DFT results

At the HSE06 hybrid DFT level, interstitial Mo (Mo(i)) in GaN (charge +1, spin 1/2, about C3v symmetry, nucleus: Mo with 6 N at 2.25 to 2.36 Å and 6 Ga at 2.30 to 2.69 Å, part of the defect and with the most spin) (remark: transition-metal guests' couplings missed their lab check; the orbital term is left out, and may be large) shows a ⁹⁵Mo Fermi contact coupling of 78.1 MHz and an anisotropic ⁹⁵Mo hyperfine constant b (A∥ = a + 2b) of -22.7 MHz.